Re$_4$WC$_3$ in P$\bar{6}$m2 / r2SCAN / shear modulus 287 GPa / Young's modulus 700 GPa
U$_2$Ba$_2$O$_7$ in Fd$\bar{3}$m / r2SCAN / shear modulus 58 GPa / Young's modulus 149 GPa
SnNi$_3$ in Pmmn / r2SCAN / shear modulus 67 GPa / Young's modulus 179 GPa
K$_2$S$_2$ in Cmce / r2SCAN+rVV10 / shear modulus 7 GPa / Young's modulus 20 GPa
Al$_2$CuO$_4$ in I4$_1$/amd / r2SCAN+U / shear modulus 94 GPa / Young's modulus 245 GPa
TiGe$_3$O$_6$ in R3 / r2SCAN / shear modulus 24 GPa / Young's modulus 60 GPa
TaScN$_2$ in P6$_3$/mmc / r2SCAN / shear modulus 211 GPa / Young's modulus 511 GPa
Cs$_4$Te$_3$Se in Pbam / r2SCAN+rVV10 / shear modulus 10 GPa / Young's modulus 25 GPa